DFT results

MACE-MPA-0 (machine-learned potential) gives BaIrNiCu (R3m) (remark: without LO-TO splitting) a maximum zone-center phonon frequency (no LO-TO splitting) of 227 1/cm.

r²SCAN gives a neutral P monovacancy (site 1 of 3) in TaNb5As3P3 (Imm2) (48-atom cell) a D(E) averaged from about 0.4 eV below to about 0.4 eV above EF of 0.304 states/eV per atom.

r²SCAN+D4 gives Be2Mg4Te3Se2S (Cm) an effective mass of electrons of 0.29 m_0.

HSE06 gives Ta2Al(101) (I4/mcm) (17.8 Å film) a D(E) averaged from about 0.2 eV below to about 0.2 eV above EF of 0.490 states/eV per atom.

r²SCAN+D3(BJ)-ATM predicts that a neutral In monovacancy in spinel MgIn2Se4 (28-atom cell, from the pure elements) has a formation enthalpy of 5.3 eV.

r²SCAN gives Ti3TaIn2C2(11-20) (P3m1) (7.8 Å film) a D(E) averaged from about 0.2 eV below to about 0.2 eV above EF of 0.637 states/eV per atom.

r²SCAN+SOC predicts that substitutional In on the Sn site in Zr5ZnSn3 (P63/mcm) (1 in 12) has a D(E) averaged from about 0.4 eV below to about 0.4 eV above EF of 0.708 states/eV per atom.

HSE06 gives the (11-20) surface of Sr2CuO2Br (R-3m) (8.0 Å film) a valence band maximum below the vacuum level of 4.4 eV.

SG4 gives Ba2IrO3(010) (Immm) (6.0 Å film) a work function of 3.0 eV.

r²SCAN gives Au3Ag5In4 (P3m1) a length of lattice vector a of 3.180 Å and a lattice parameter c of 26.86 Å.

WC predicts that NiAl2O4 (Imma) has a calculated largest gap near EF of 0.975 eV and a calculated occupied-unoccupied gap of 0.975 eV. Measurements on NiAl2O4 (spinel, Fd-3m) find an optical gap of 3.34 eV (ceramic, 298 K, UV-Vis absorption).

r²SCAN gives PtSnTe(100) (Pca21) (9.7 Å film) a D(E) averaged from about 0.2 eV below to about 0.2 eV above EF of 0.316 states/eV per atom.